First-principles data

r²SCAN run on Tb2Se3 (No. 70) (remark: 4f moments left out) finished: net moment = 0.0 μB/atom
r2SCAN+rVV10 run on CaH3IO6 (No. 146) finished: net moment = 0.0 μB/atom
r2SCAN+rVV10 run on SnGeF6 (No. 149) finished: net moment = 0.0 μB/atom
r²SCAN run on Rb32AcTi7O31F (No. 1) finished: net moment = 0.0 μB/atom
r²SCAN run on Ba3HgSnSe2S2F4 (No. 20) finished: net moment = 0.0 μB/atom
r2SCAN+rVV10 run on KMg5InO7 (No. 10) finished: net moment = 0.0 μB/atom
r²SCAN run on Sc7Ti3B12N3Cl (No. 156) finished: net moment = 0.0 μB/atom
HSE run on RbTiO(OH)3 (No. 148) finished: net moment = 0.0 μB/atom
r2SCAN+rVV10 run on LiHgI3 (No. 1) finished: net moment = 0.0 μB/atom
r²SCAN run on InV5O8 (No. 12) finished: net moment = 0.0 μB/atom
r2SCANh run on BaSrLaAlSe5 (No. 69) finished: net moment = 0.0 μB/atom
r²SCAN run on Ni7Cu4Al (No. 47) (remark: the magnetic order is undecided) finished: net moment = 0.2 μB/atom
HSEsol run on BeAl2SnN4 (Pmc21) finished: net moment = 0.0 μB/atom
r²SCAN run on CoRuP2 (No. 4) finished: net moment = 0.0 μB/atom
r²SCAN run on Sc2B3C (Pmma) finished: net moment = 0.0 μB/atom
r2SCAN+U run on V3O4 (No. 109) finished: net moment = 0.0 μB/atom
HSEsol run on Mg27Cd8SiTe36 (No. 115) finished: net moment = 0.0 μB/atom
B3LYP run on Bi2Si2O7 (No. 12) finished: net moment = 0.0 μB/atom
r²SCAN run on AlGe14Si (No. 160) finished: net moment = 0.0 μB/atom
r²SCAN run on RhIrSb (No. 62) finished: net moment = 0.0 μB/atom
r²SCAN run on Co8Pt3 (C2/m) finished: net moment = 1.5 μB/atom
r²SCAN run on MgNiIr4Zn2 (No. 25) finished: net moment = 0.2 μB/atom
r²SCAN run on Zr12As13 (No. 10) finished: net moment = 0.0 μB/atom
r2SCAN+rVV10 run on Na3O(N3) (No. 127) finished: net moment = 0.0 μB/atom